{"compound": "atomic Cl on Co(0001)", "method": "RPBE//rev-vdW-DF2", "remark": "the same calculation in rev-vdW-DF2 missed its lab check", "adsorption energy, with more negative values meaning stronger binding [eV]": -3.19, "E_form using HCl gas and H2 gas as references [eV]": -0.99}
{"compound": "acetic acid adsorbed on amorphous SiO2 with 4.1 Si-CH3 per nm²", "system": "molecular adsorption, coverage 0.69 nm⁻²", "method": "RPBE-D3//r²SCAN+rVV10", "remark": "not checked against measurements; one small patch, and a learned potential made the glass; at best metastable, as a reacted form is lower in r2SCAN+rVV10", "Ead (negative values indicate attraction to the surface) [eV]": -0.54}
{"compound": "OH adsorbed on bare monoclinic ZrO2(-111)", "system": "coverage 0.75 per nm², intact", "method": "RPBE-D3//r²SCAN+rVV10", "remark": "not checked against measurements", "Ead (negative values indicate attraction to the surface) [eV]": -1.55}
{"compound": "SiCl2F2 adsorbed on Ni/Si-terminated NiSi(111)", "method": "r²SCAN+rVV10//rev-vdW-DF2", "remark": "the same calculation in rev-vdW-DF2 missed its lab check", "adsorption energy, with more negative values meaning stronger binding [eV]": -0.37, "formation energy relative to HF(g), SiH4(g), HCl(g) and H2(g) [eV]": -4.78}
{"compound": "Ir(211) with adsorbed CH2F2", "method": "optB88-vdW//rev-vdW-DF2", "remark": "the same calculation in rev-vdW-DF2 missed its lab check", "adsorption energy, with more negative values meaning stronger binding [eV]": -0.34, "formation energy (gas-phase references: HF, CH4, H2) [eV]": 1.31}
{"compound": "ClF3 on hydroxylated wz-ZnO(10-10) (3.0 terminal OH, 3.0 bridging OH, 3.0 H2O per nm²)", "system": "molecular adsorption, coverage 0.75 nm⁻²", "method": "r²SCAN+rVV10", "remark": "not checked against measurements; partly dissociated, with a bond stretched by over 18%; at best metastable, as a reacted form is lower in r2SCAN+rVV10; a bond of the surface opens", "Ead (negative values indicate attraction to the surface) [eV]": -1.23}
{"compound": "3-hexyne adsorbed on β-Si3N4(0001) with 6.0 NH2 and 6.0 NH per nm²", "system": "molecular adsorption, coverage 0.67 nm⁻²", "method": "r²SCAN+rVV10", "remark": "not checked against measurements", "Ead (negative values indicate attraction to the surface) [eV]": -0.53}
{"compound": "Al(N(CH3)2)2F adsorbed on the Al/Ir-terminated IrAl(110) surface", "method": "RPBE//rev-vdW-DF2", "remark": "the same calculation in rev-vdW-DF2 missed its lab check", "adsorption energy, with more negative values meaning stronger binding [eV]": -1.42, "formation energy with Al(s), CH4(g), NH3(g), HF(g) and H2(g) as reference species [eV]": 1.56}
{"compound": "TiCl4 adsorbed at the bare (110) facet of GaP", "system": "molecular adsorption, coverage 0.80 nm⁻²", "method": "r²SCAN+rVV10", "remark": "this method missed its lab check", "Ead (negative values indicate attraction to the surface) [eV]": -1.12}
{"compound": "CF4 on Si(100)-(2×1) bearing an OH–H pair on every dimer in the same-side (non-alternating) arrangement along the row", "system": "molecular adsorption, coverage 0.85 nm⁻²", "method": "r²SCAN+rVV10", "remark": "not checked against measurements", "Ead (negative values indicate attraction to the surface) [eV]": -0.23}
{"compound": "MeOH adsorbed on bare monoclinic HfO2(-111)", "system": "molecular adsorption, coverage 0.76 nm⁻²", "method": "r²SCAN+rVV10", "Ead (negative values indicate attraction to the surface) [eV]": -1.54}
{"compound": "MoO2Cl2 adsorbed on hydroxylated bixbyite Y2O3(111), with 3.1 bridging OH per nm²", "system": "coverage 0.52 per nm², intact", "method": "r²SCAN+rVV10", "remark": "not checked against measurements; at best metastable, as a reacted form is lower in r2SCAN+rVV10", "Ead (negative values indicate attraction to the surface) [eV]": -3.03}
{"compound": "Ti(NMe2)4 adsorbed on hydroxylated hexagonal La2O3(0001), with 10.0 OH per nm²", "system": "coverage 0.83 per nm², intact", "method": "r²SCAN+rVV10 in VASP", "remark": "not checked against measurements; one of several forms of this termination; the surface is metastable, as it has a lower form", "Ead (negative values indicate attraction to the surface) [eV]": -1.28}
{"compound": "SiMe3(NMe2) adsorbed on TiN(111), with a full layer of NH in the places of the next N", "system": "molecular adsorption, coverage 1.08 nm⁻²", "method": "RPA@PBEsol//r²SCAN+rVV10", "remark": "not checked against measurements; an idealized termination", "Ead (negative values indicate attraction to the surface) [eV]": -0.51}
{"compound": "atomic Cl on OH-terminated amorphous Ta2O5 (4.7 OH nm⁻²)", "system": "0.79 adsorbates per nm²", "method": "RPBE-D3//r²SCAN+rVV10", "remark": "not checked against measurements; one small patch, and a learned potential made the glass; the surface is metastable, as it has a lower form", "Ead (negative values indicate attraction to the surface) [eV]": -0.97, "E(adsorbate/surface) − E(surface) − ½E(Cl2) [eV]": 0.33}
{"compound": "dicobalt hexacarbonyl tert-butylacetylene adsorbed on bare bixbyite In2O3(111)", "system": "molecular adsorption, coverage 0.56 nm⁻²", "method": "ωB97M-V//r²SCAN+rVV10", "remark": "not checked against measurements; at best metastable, as a reacted form is lower in r2SCAN+rVV10; a bond of the surface opens", "Ead (negative values indicate attraction to the surface) [eV]": -1.76}
{"compound": "BH2N(C(CH3)(NCH3))(CH3) on Ni(111)", "method": "rev-vdW-DF2", "remark": "this method missed its lab check", "adsorption energy, with more negative values meaning stronger binding [eV]": -2.34, "formation energy relative to BH3(g), NH3(g), CH4(g) and H2(g) [eV]": 0.76}
{"compound": "SF4 adsorbed at the bare (0001) face of α-Al2O3", "system": "molecular adsorption, coverage 0.73 nm⁻²", "method": "HSE06-D3//r²SCAN+rVV10", "remark": "not checked against measurements; partly dissociated, with a bond stretched by over 18%; at best metastable, as a reacted form is lower in r2SCAN+rVV10", "Ead (negative values indicate attraction to the surface) [eV]": -1.66}
{"compound": "Ta(NMe2)5 adsorbed on bare Ge(100), with buckled dimers (p(2×2))", "system": "molecular adsorption, coverage 0.78 nm⁻²", "method": "HSE06-D3//r²SCAN+rVV10", "remark": "the same calculation in r2SCAN+rVV10 missed its lab check; partly dissociated, with a bond stretched by over 18%; at best metastable, as a reacted form is lower in r2SCAN+rVV10", "Ead (negative values indicate attraction to the surface) [eV]": -1.69}
{"compound": "HF adsorbed on Pt(111), with a quarter layer of O in fcc hollows (2×2)", "system": "coverage 0.94 per nm², intact", "method": "vdW-DF2", "remark": "not checked against measurements", "Ead (negative values indicate attraction to the surface) [eV]": -0.26}
{"compound": "ZnEt2 adsorbed on a free monolayer of MoS2", "system": "molecular adsorption, coverage 0.72 nm⁻²", "method": "RPA+rSE@PBEsol//r²SCAN+rVV10", "remark": "not checked against measurements", "Ead (negative values indicate attraction to the surface) [eV]": -0.51}
{"compound": "atomic O adsorbed on Si0.5Ge0.5(100)-(2×1), with one Cl on each dimer atom", "system": "0.82 adsorbates per nm²", "method": "rev-vdW-DF2//r²SCAN+rVV10", "remark": "not checked against measurements; one random arrangement of the alloy; a bond of the surface opens", "Ead (negative values indicate attraction to the surface) [eV]": -6.59, "E(adsorbate/surface) − E(surface) − ½E(O2) [eV]": -3.51}
{"compound": "AlCl3 adsorbed on GaN(10-10), with one F on each top Ga and one H on each top N", "system": "coverage 1.01 per nm², intact", "method": "ωB97M-V//r²SCAN+rVV10", "remark": "not checked against measurements; counts from the monomer, though the vapour can be largely dimers; at best metastable, as a reacted form is lower in r2SCAN+rVV10", "Ead (negative values indicate attraction to the surface) [eV]": -1.69}
{"compound": "Al(N(CH3)2)F2 on the Al/Co-terminated CoAl(110) surface", "method": "RPBE//rev-vdW-DF2", "remark": "the same calculation in rev-vdW-DF2 missed its lab check", "adsorption energy, with more negative values meaning stronger binding [eV]": -1.11, "formation energy with Al(s), CH4(g), NH3(g), HF(g) and H2(g) as reference species [eV]": -1.50}